First-principles data

| crystal | system | theory | remark | log₁₀ of the desorption rate coefficient in s⁻¹ at 200 °C | log₁₀ of the desorption rate coefficient in s⁻¹ at 300 °C | log₁₀ of the desorption rate coefficient in s⁻¹ at 400 °C |
|---|---|---|---|---|---|---|
| SiH3OC(CH3)(CHC(CH3)(O)) adsorbed on the Mo(111) surface | - | detailed balance with unit sticking on r²SCAN+rVV10//rev-vdW-DF2 | the same calculation in rev-vdW-DF2 missed its lab check on binding energies; a lower, chelated state may have been missed | -25.9 | -18.0 | -12.5 |
| NbCl3 adsorbed on the Si-terminated NbSi2(10-12) surface | - | detailed balance with unit sticking on rev-vdW-DF2 | this method missed its lab check on binding energies; the surface itself rearranges | -26.4 | -18.5 | -13.0 |
| Al(CH3)2Cl adsorbed on CoAl(110) exposing both Al and Co atoms | - | detailed balance with unit sticking on RPBE//rev-vdW-DF2 | the same calculation in rev-vdW-DF2 missed its lab check on binding energies; some starts fell apart, so it may be short-lived | 12.2 | 13.1 | 13.6 |
| CH3CH2CH3 on Rh(111) | - | detailed balance with unit sticking on rev-vdW-DF2 | this method missed its lab check on binding energies | 10.9 | 11.6 | 12.1 |
| HiPr-amd adsorbed on Al/Ni-terminated NiAl(110) | HiPr-amd: N,N'-diisopropylacetamidine | detailed balance with unit sticking on rev-vdW-DF2 | this method missed its lab check on binding energies | 4.6 | 7.1 | 8.8 |
| AlCl2I adsorbed on RhAl(110) exposing both Al and Rh atoms | - | detailed balance with unit sticking on rev-vdW-DF2 | this method missed its lab check on binding energies; a pose with a barely broken bond is lower; some starts fell apart, so it may be short-lived | -8.0 | -3.7 | -0.8 |
| Hdmpd adsorbed on Ru(0001) | Hdmpd: 2,4-dimethyl-1,3-pentadiene | detailed balance with unit sticking on rev-vdW-DF2 | this method missed its lab check on binding energies | -8.0 | -3.2 | 0.1 |
| Hdmap adsorbed on Ni/Si-terminated NiSi(010) (axes b < a < c) | Hdmap: 1-dimethylamino-2-propanol | detailed balance with unit sticking on rev-vdW-DF2 | this method missed its lab check on binding energies | 4.8 | 7.2 | 8.9 |
| CH2CCH2* on Al-terminated θ-CuAl2(001) | - | detailed balance with unit sticking on RPBE//rev-vdW-DF2 | the same calculation in rev-vdW-DF2 missed its lab check on binding energies | 3.2 | 5.7 | 7.5 |
| CH3C(CH3)O on Co(0001) | - | detailed balance with unit sticking on r²SCAN+rVV10//rev-vdW-DF2 | the same calculation in rev-vdW-DF2 missed its lab check on binding energies | 5.8 | 7.9 | 9.4 |
| CH3NH2 adsorbed on δ-Ni2Si(100) (b < a < c setting) with Ni termination | - | detailed balance with unit sticking on optB88-vdW//rev-vdW-DF2 | the same calculation in rev-vdW-DF2 missed its lab check on binding energies | 2.0 | 4.5 | 6.2 |
| CO2 adsorbed on Mo/Si-terminated tetragonal MoSi2(110) | - | detailed balance with unit sticking on r²SCAN+rVV10//rev-vdW-DF2 | the same calculation in rev-vdW-DF2 missed its lab check on binding energies | 5.0 | 7.0 | 8.4 |
| adsorbed [Ir(acac)3] on the (111) surface of iridium | acac: acetylacetonate | detailed balance with unit sticking on optB88-vdW//rev-vdW-DF2 | the same calculation in rev-vdW-DF2 missed its lab check on binding energies | -1.2 | 3.0 | 5.9 |
| CH3NCCH2 adsorbed on the Si-terminated CoSi2(111) surface | - | detailed balance with unit sticking on r²SCAN+rVV10//rev-vdW-DF2 | the same calculation in rev-vdW-DF2 missed its lab check on binding energies | -9.8 | -4.8 | -1.4 |
| RuCl3 adsorbed on Ru/Si-terminated CsCl-type RuSi(110) | - | detailed balance with unit sticking on r²SCAN+rVV10//rev-vdW-DF2 | the same calculation in rev-vdW-DF2 missed its lab check on binding energies | -24.9 | -17.2 | -11.9 |
| CO adsorbed on the Al-terminated Al3Ti(110) surface | - | detailed balance with unit sticking on RPBE//rev-vdW-DF2 | the same calculation in rev-vdW-DF2 missed its lab check on binding energies | 7.8 | 9.1 | 10.0 |
| C2H4 adsorbed on Mo/N-terminated β-Mo2N(001) | - | detailed balance with unit sticking on optB88-vdW//rev-vdW-DF2 | the same calculation in rev-vdW-DF2 missed its lab check on binding energies | 1.3 | 4.0 | 5.8 |
| Al(CH3)2Cp adsorbed on Al-terminated Al3Ta(110) | - | detailed balance with unit sticking on optB88-vdW//rev-vdW-DF2 | the same calculation in rev-vdW-DF2 missed its lab check on binding energies; some starts fell apart, so it may be short-lived | 4.3 | 6.9 | 8.7 |
| SiFI3 adsorbed on Si-terminated C49-TiSi2(021) (axes a < c < b) | - | detailed balance with unit sticking on optB88-vdW//rev-vdW-DF2 | the same calculation in rev-vdW-DF2 missed its lab check on binding energies; some starts fell apart, so it may be short-lived | 10.5 | 11.6 | 12.4 |
| C6H6(ads) on Si-terminated WSi2(112), tetragonal phase | - | detailed balance with unit sticking on optB88-vdW//rev-vdW-DF2 | the same calculation in rev-vdW-DF2 missed its lab check on binding energies | 7.1 | 8.8 | 10.0 |